Calculated properties

Crystal & Symmetry & System & Theory & Calculated minimum vertical gap between the valence and conduction bands [eV] \\
\hline
BaMnO3 & P63mc & on the r2SCAN+U structure & r2SCANh & 3.61 \\